Simulation summary

1. Hf$_6$NbZn$_5$ (Immm): DFT-r2SCAN real part of the dielectric constant at a wavelength of 633 nm 5.0, imaginary dielectric function ε$_2$(633 nm) 23